Calculated properties

With DFT-r2SCAN, we obtain for the 7-atomic-layer N-terminated rock-salt TaN(111) interlayer between two C11b-type MoSi$_{2}$(110) slabs (listed from the bottom up, matched at 3:7:3 surface cells, strained by up to 3.3%, each crystal's close-packed rows turned from the last one's by 19° then 19°) (remark: an idealized interface; a layer is distorted or partly rebuilt) a net Bader charge per unit area of the lower MoSi$_{2}$ of -2.1 e/nm², a σ$_{Bader}$(TaN) of 4.2 e/nm² and an upper-MoSi$_{2}$ net Bader charge per unit area of -2.0 e/nm².